compound & space group & case & theory & remark & result \\
\hline
alpha-CsO4Re & I41/amd & at 4 GPa & GGA-PBEsol & doubtful & mean nearest-neighbour distance 1.920 Å \\
PtS4Te4Ti3 & P2/m & keeping the Hf3PtS4Te4 lattice & r2SCAN+rVV10 & - & mean nearest-neighbour distance 2.565 Å \\
Bi2CF2 & P-3m1 & keeping the Y2CF2 lattice & GGA-PBEsol & - & mean nearest-neighbour distance 2.408 Å; Bi-site bond length averaged over the 7 nearest neighbours 2.448 Å \\
C4FeO4 & Ibam & keeping the RuC4O4 lattice & r2SCAN+rVV10 & - & mean nearest-neighbour distance 1.223 Å; Fe-site bond length averaged over the 4 nearest neighbours 1.797 Å \\
Al2Au2Sn & P3m1 & keeping the Ga2Au2Sn lattice & r²SCAN & - & mean nearest-neighbour distance 2.645 Å; avg. 1NN shell distance (Al site) 2.747 Å \\
Cl4H2Si2 & P21/c & uniaxially strained by +1.5% along [001], zero transverse strain & r2SCAN+rVV10 & - & mean nearest-neighbour distance 1.763 Å; shortest H–neighbor distance in the first coordination shell 1.475 Å; first-shell H bond distance (max.) 1.475 Å \\
ordered Zr0.5Ti1.5Ge & Fmm2 & uniaxially strained by +2.4% along [100], zero transverse strain & r²SCAN & - & mean nearest-neighbour distance 2.692 Å; shortest Ge–neighbor distance in the first coordination shell 2.645 Å; first-shell Ge bond distance (max.) 2.775 Å \\
Ba2BiBr & R-3m & -3% (0001) biaxial strain, out-of-plane dimension fixed & HSE & - & mean nearest-neighbour distance 3.428 Å; shortest Ba–neighbor distance in the first coordination shell 3.399 Å; first-shell Ba bond distance (max.) 3.515 Å \\
hexagonal Gd2O2S & P-3m1 & +2.25% (11-20) biaxial strain, out-of-plane dimension fixed & GGA-PBEsol & - & mean nearest-neighbour distance 2.428 Å; shortest Gd–neighbor distance in the first coordination shell 2.304 Å; first-shell Gd bond distance (max.) 2.328 Å \\
alpha-GeTe & - & +3% shear, axes [1-100] and [11-20] & HSE & - & mean nearest-neighbour distance 2.802 Å; shortest Ge–neighbor distance in the first coordination shell 2.802 Å; first-shell Ge bond distance (max.) 3.282 Å \\
AgAlMgSe3 & Cm & uniaxially strained by -3% along [010], zero transverse strain & HSE & - & mean nearest-neighbour distance 2.435 Å; shortest Mg–neighbor distance in the first coordination shell 2.512 Å; first-shell Mg bond distance (max.) 2.599 Å \\
VSn2S3Te2Se & Cm & on the lattice of TaSn2S3Te2Se & rev-vdW-DF2 & - & mean nearest-neighbour distance 2.589 Å; V-site bond length averaged over the 6 nearest neighbours 2.504 Å \\
As2GeTe4 & R-3m & uniaxially strained by +2% along [11-20], zero transverse strain & rev-vdW-DF2 & - & mean nearest-neighbour distance 2.903 Å; shortest As–neighbor distance in the first coordination shell 2.855 Å; first-shell As bond distance (max.) 3.037 Å \\
Y6CP2S3 & C2/m & +1.5% shear strain between [100] and [010] & r²SCAN & - & mean nearest-neighbour distance 2.671 Å; shortest S–neighbor distance in the first coordination shell 2.763 Å; first-shell S bond distance (max.) 2.981 Å \\
AgIr2Rh3 & P3m1 & uniaxially strained by +1.5% along [0001], zero transverse strain & r²SCAN & - & mean nearest-neighbour distance 2.690 Å; shortest Rh–neighbor distance in the first coordination shell 2.673 Å; first-shell Rh bond distance (max.) 2.918 Å \\
Cd5OTe4 & I-4m2 & -3.6% uniaxial strain along [001], other dimensions held & r²SCAN & - & mean nearest-neighbour distance 2.644 Å; shortest Cd–neighbor distance in the first coordination shell 2.309 Å; first-shell Cd bond distance (max.) 2.789 Å \\
Cr3Mo3Si2 & R-3 & +2% uniaxial strain along [1-100], other dimensions held & r²SCAN & - & mean nearest-neighbour distance 2.376 Å; shortest Mo–neighbor distance in the first coordination shell 2.381 Å; first-shell Mo bond distance (max.) 2.969 Å \\
MgMnO2 & P21/m & +0.75% shear, axes [100] and [010] & r²SCAN & - & mean nearest-neighbour distance 2.119 Å; shortest Mg–neighbor distance in the first coordination shell 2.095 Å; first-shell Mg bond distance (max.) 2.151 Å \\
Al5CoPt4 & P4/mmm & +3% shear, axes [001] and [100] & GGA-PBEsol & - & mean nearest-neighbour distance 2.574 Å; shortest Pt–neighbor distance in the first coordination shell 2.606 Å; first-shell Pt bond distance (max.) 3.080 Å \\
AsMnOZn & P4/nmm & up-down-up-down spin configuration & GGA-PBEsol & - & mean nearest-neighbour distance 2.249 Å \\
Pd5Re3 & P2/m & keeping the Mn3Pd5 lattice & GGA-PBEsol & - & mean nearest-neighbour distance 2.662 Å; Re-site bond length averaged over the 12 nearest neighbours 2.710 Å \\
Al4Co3Pt & Pmmm & keeping the Ru3PtAl4 lattice & r²SCAN & - & mean nearest-neighbour distance 2.555 Å; avg. 1NN shell distance (Co site) 2.717 Å \\
CrS & P63/mmc & +2.4% biaxial strain in the (0001) plane, other dimensions held & GGA-PBEsol & - & mean nearest-neighbour distance 2.408 Å; shortest Cr–neighbor distance in the first coordination shell 2.408 Å; first-shell Cr bond distance (max.) 2.408 Å \\
Ti2WAl2 & C2/m & +2.4% biaxial strain in the (001) plane, other dimensions held & r²SCAN & - & mean nearest-neighbour distance 2.687 Å; shortest Ti–neighbor distance in the first coordination shell 2.739 Å; first-shell Ti bond distance (max.) 3.367 Å \\